Simulation summary

Task: estimate the r2SCAN+rVV10 result for an unsupported (110) nanosheet comprising 8 cationic layers of orthorhombic Pca21-ZrO2 (polar axis c, at -1.5% biaxial strain, bare) (remark: not checked against measurements).
Answer: film-center polar displacement along the bulk polar direction divided by the bulk polar displacement 95 %, in-plane cation–anion polar displacement magnitude δ∥ at the film center 0.291 Å and mid-film cation–anion polar displacement (out-of-plane magnitude) 0.000 Å

Task: estimate the r2SCAN+rVV10 result for an unsupported (111) nanosheet comprising 4 cationic layers of orthorhombic Pca21-HfO2 (polar axis c, with 4 H2O taken up on each face and 1 × (H⁺ taken off on the positive face and H⁺ added on the negative face) per 45 Å² cell) (remark: not checked against measurements).
Answer: film-center polar displacement along the bulk polar direction divided by the bulk polar displacement 102 %, in-plane cation–anion polar displacement magnitude δ∥ at the film center 0.229 Å and polar displacement of cations relative to anions at the film center, toward the positive surface 0.182 Å